First-principles data

We ran MACE-MPA-0 (machine-learned potential) on Sr2Ga3 in Cmcm and found that its E_f is -0.47 eV atom⁻¹. When Zr10Ga6N in P-31m is calculated with DFT-PBEsol (remark: without LO-TO splitting), the top zone-centre optical mode is 444 cm⁻¹.